Computed values

YLuN<sub>2</sub> in P-3m1, at 4 gigapascals by r2SCAN => atomic volume 13.7 Å3/atom
HfTiZrS3Se3 in No. 146 by HSE06+D3(BJ) => computed minimum direct band gap 1.558 eV
TiCoNi<sub>2</sub> in P4/mmm, +2% biaxial strain parallel to (001) by EAM (force field) => strain energy 3.535 meV atom⁻¹, average in-plane normal stress (+ tensile, − compressive) 2.104 GPa
RuBi2 in Pnnm by HSE06 => polycrystalline shear modulus in the Voigt-Reuss-Hill approximation 71.56 GPa, Hill-averaged Young's modulus 176.7 GPa, energy difference ΔE with respect to the C2/m phase -108.8 meV atom⁻¹, Poisson's ratio ν<sub>H</sub> in the Hill approximation 0.234, speed of sound (longitudinal, polycrystalline) 4.105 km s⁻¹, transverse sound velocity v<sub>t</sub> of the polycrystalline aggregate 2.417 km s⁻¹
NpCl<sub>3</sub> in P6<sub>3</sub>/m, +1% [0001] uniaxial strain by MS0 => net magnetic moment μ 1.00 μB/atom
Ti<sub>6</sub>MnCo in I4/mmm, at 3 gigapascals by PBEsol => atomic volume 14.2 Å3/atom
NaBaZnSb in F-43m by LDA => formation enthalpy -0.45 eV atom⁻¹
COSe in R3m by rVV10 => atomic volume 22.3 Å3/atom
Ru4IrPdGe2 in P-4m2 by SevenNet-l3i5 (machine-learned potential) => atomic volume 14.5 Å3/atom
BaIr2BAs in I4mm by LDA => D(E) averaged from about 0.2 eV below to about 0.2 eV above E<sub>F</sub> 0.278 states/eV per atom
MnF<sub>3</sub> in C2/c, magnetic moments in a 90° spiral by PBEsol => average nearest-neighbor distance 1.910 angstrom
Fe<sub>6</sub>GaTl in P4/mmm by WC (remark: doubtful: it includes the strain energy of another functional's geometry) => formation enthalpy 0.17 eV atom⁻¹
NiBi<sub>2</sub>O<sub>6</sub> in Pnnm by r2SCAN => formation enthalpy -0.98 eV atom⁻¹
Zr<sub>4</sub>Hg in C2/m by PBEsol => atomic volume 21.8 Å3/atom
AgGaSTe in R3m by rev-vdW-DF2 => formation enthalpy -0.15 eV atom⁻¹
Mg<sub>3</sub>Cu<sub>4</sub>Sn in I4/mmm by PBEsol+D3(BJ) => D(E) averaged from about 0.2 eV below to about 0.2 eV above E<sub>F</sub> 0.258 states/eV per atom